Calculations on TiGa3N4 (Pm-3m) with DFT-PBEsol yield a cell volume per atom of 10 A^3/atom.
With DFT-PBEsol, we obtain for Cs4KCuO2S (P4/mmm) a cell volume per atom of 32 A^3/atom.
Calculations on Zr2Al (I4/mcm) with DFT (LDA) yield a cell volume per atom of 20 A^3/atom.
With r2SCAN0, we obtain for RbLiWO4 (I-4) (-3.6% [001] uniaxial strain) a cell volume per atom of 18 A^3/atom.